Computed values

Task: estimate the VASP (HSE06 single points, Freysoldt) result for fourfold vacancy beside La in polar HfO2 at Δμ(O) = −2.6 eV.
Answer: relaxation energy of the first electron 1.29 eV and optical depth of the first electron 3.41 eV